DFT results

crystal, space group, functional, result
Y6NiSb2, P-62m, r2SCAN+rVV10, average QTAIM atomic volume of Y 20.4 Å³; average QTAIM atomic volume of Ni 35.1 Å³; average QTAIM atomic volume of Sb 41.9 Å³
orthorhombic Sr2MgPt2, Immm, r2SCAN, average QTAIM atomic volume of Sr 20.0 Å³; average QTAIM atomic volume of Mg 10.2 Å³; average QTAIM atomic volume of Pt 36.6 Å³
montebrasite (LiAl(PO4)(OH)), -, r2SCAN, average QTAIM atomic volume of Li 3.0 Å³; average QTAIM atomic volume of Al 3.2 Å³; average QTAIM atomic volume of H 1.7 Å³; average QTAIM atomic volume of P 2.7 Å³; average QTAIM atomic volume of O 13.9 Å³
Cs2LiTaSe4, Fddd, r2SCAN+rVV10, average QTAIM atomic volume of Cs 40.6 Å³; average QTAIM atomic volume of Li 3.6 Å³; average QTAIM atomic volume of Ta 16.1 Å³; average QTAIM atomic volume of Se 43.2 Å³
rhombohedral AlCr3VS8, R3m, r2SCAN, average QTAIM atomic volume of Al 5.5 Å³; average QTAIM atomic volume of Cr 9.5 Å³; average QTAIM atomic volume of V 9.1 Å³; average QTAIM atomic volume of S 24.3 Å³
orthorhombic LaMg5Rh2, Immm, r2SCAN, average QTAIM atomic volume of La 24.8 Å³; average QTAIM atomic volume of Mg 9.8 Å³; average QTAIM atomic volume of Rh 47.6 Å³
V5Mn4P4, I4/m, r2SCAN, average QTAIM atomic volume of V 10.3 Å³; average QTAIM atomic volume of Mn 10.4 Å³; average QTAIM atomic volume of P 16.2 Å³
monoclinic Ag2Au3Ga2, C2/m, r2SCAN, average QTAIM atomic volume of Ag 17.4 Å³; average QTAIM atomic volume of Au 20.0 Å³; average QTAIM atomic volume of Ga 14.1 Å³